formula, functional, result
F-43m GaN(110) with an I-43m Pd16S7(110) overlayer, r2SCAN+rVV10, closest atomic contact across the interface 1.76 Å; dipole-induced potential shift at the interface 0.05 eV
P-4m2 Ga2AsP(100) [zincblende (110)] with an Im-3m Nb(110) overlayer, r2SCAN+rVV10, closest atomic contact across the interface 2.52 Å; dipole-induced potential shift at the interface 0.31 eV
Cmcm ScSi(010) on F-43m CdTe(110), r2SCAN+rVV10, closest atomic contact across the interface 2.86 Å; dipole-induced potential shift at the interface -2.05 eV
P42/mnm FeGa3(001) with a Pnnm NiSb2(101) overlayer, r2SCAN+rVV10, closest atomic contact across the interface 2.36 Å; dipole-induced potential shift at the interface 0.63 eV
Cmcm ZrSi2(010) with a P4/nmm Ta2Se(001) overlayer, r2SCAN+rVV10, closest atomic contact across the interface 2.66 Å
Ia-3 Lu2O3(100) with a Pm-3n Cr3Si(100) overlayer, r2SCAN+rVV10, closest atomic contact across the interface 1.87 Å; dipole-induced potential shift at the interface 2.28 eV
I41/amd WB(001) on Pnma Li3PO4(100), r2SCAN+rVV10, closest atomic contact across the interface 2.37 Å; dipole-induced potential shift at the interface 1.93 eV
P213 RuSi(110) with a R3m NiS(02-21) overlayer, r2SCAN+rVV10, closest atomic contact across the interface 2.28 Å; dipole-induced potential shift at the interface 0.16 eV